{"formula": "Pt7Rh4Ru", "sg": "P-3m1, #164", "xc": "HSE06", "C33 [GPa]": 427.5, "C44 [GPa]": 65.96, "Poisson's ratio νH in the Hill approximation": 0.385}
{"formula": "Ta5Cu", "sg": "C2/m", "xc": "HSE06", "calculated Eg [eV]": 0.00}
{"formula": "thortveitite-type Ge2O7Sc2", "case": "Re substitutional on Ge, 1 of 6 replaced", "xc": "PBEsol", "calculated largest energy gap near the Fermi level [eV]": 2.774, "calculated gap between the highest occupied and lowest unoccupied levels [eV]": 0.677}
{"formula": "Ru2Ti3W", "case": "(110) surface slab, approximately 9 Å thick, with Ir on the outermost Ru sites", "xc": "PBEsol", "calculated Eg [eV]": 0.00}
{"formula": "LiMn3Pt4Sn4", "sg": "P-43m, #215", "xc": "HSE12s", "net spin moment [μ_B/atom]": 1.14}
{"formula": "Mg3RhCu2", "sg": "P-3m1", "case": "neutral O interstitial, 36-atom cell", "xc": "r2SCAN", "largest atomic shift in the host crystal [Å]": 0.395}
{"formula": "C3N5Zr8", "sg": "Cm, #8", "case": "neutral vacancy on the Zr sublattice (site 3 of 8), relative to the pure elements, supercell of 48 atoms", "xc": "r2SCAN", "defect formation enthalpy ΔHf [eV]": 5.27}
{"formula": "Ba3V4O13", "sg": "C2/c", "case": "Br substituting for O (site 1 of 7), 1 in 26", "xc": "PBEsol+DMFT", "largest long-lived d-shell local moment in the paramagnetic state [μB]": 0.467, "largest instantaneous d-shell magnetic moment [μB]": 1.551}